DFT results

Mn2RhTi3 [P4/mmm] | DFT-r2SCAN | states at the Fermi level per eV per atom of its element (Ti 3d) 0.26 | states at the Fermi level per eV per atom of its element (Mn 3d) 0.68 | states at the Fermi level per eV per atom of its element (Rh 4d) 0.16
HfN4Sc2Ti [P2/m] | DFT-r2SCAN | states at the Fermi level per eV per atom of its element (Sc 3d) 0.26 | states at the Fermi level per eV per atom of its element (Hf 5d) 0.31 | states at the Fermi level per eV per atom of its element (Ti 3d) 1.01 | states at the Fermi level per eV per atom of its element (N 2p) 0.084
AlPdSi2Sr [I-4m2] | DFT-r2SCAN | states at the Fermi level per eV per atom of its element (Sr 4d) 0.30 | states at the Fermi level per eV per atom of its element (Pd 4d) 0.18 | states at the Fermi level per eV per atom of its element (Al 3p) 0.084 | states at the Fermi level per eV per atom of its element (Si 3p) 0.23
Hf2NNbZr [P4/mmm] | DFT-r2SCAN | states at the Fermi level per eV per atom of its element (Hf 5d) 0.44 | states at the Fermi level per eV per atom of its element (Zr 4d) 0.47 | states at the Fermi level per eV per atom of its element (Nb 4d) 0.85 | states at the Fermi level per eV per atom of its element (N 2p) 0.026